1. Ti2Au2AlIn (Amm2): SevenNet-0 (machine-learned potential) Debye temperature ΘD from the average sound velocity 208.7 K
2. InGa₂AlO₆ (R3̄): DFT (PBEsol) Debye temperature ΘD from the average sound velocity 595.9 K
3. K2PdF3Br (Amm2): DFT (PBEsol) Debye temperature ΘD from the average sound velocity 199.8 K
4. BaSr₂CaO₄ (P4/mmm): rigid-ion Morse (force field) Debye temperature ΘD from the average sound velocity 361.9 K
5. ScHfCu (I4mm): DFT (PBEsol) Debye temperature ΘD from the average sound velocity 279.7 K
6. Cu₂ZnI₄ (I4̄2m): DFT (PBEsol) Debye temperature ΘD from the average sound velocity 162.5 K
7. CdHg₃S₂Se₂ (Amm2): PET-MAD-S 1.6 (machine-learned potential) Debye temperature ΘD from the average sound velocity 153.7 K
8. Zr₂Ta₂MoC₅ (Imm2): DFT (PBEsol) Debye temperature ΘD from the average sound velocity 650.9 K